CdHg5S2Te4 (P3m1); N12; elastic constant C44: 12.84 GPa; VRH Poisson's ratio: 0.341; longitudinal sound speed in the polycrystalline material: 2.855 km/s; transverse acoustic velocity vT in polycrystalline form: 1.402 km/s; θD^el: 147.7 K
ordered Cd0.6Zn0.4S (R3m); r²SCAN; ΔEf: -0.86 eV atom⁻¹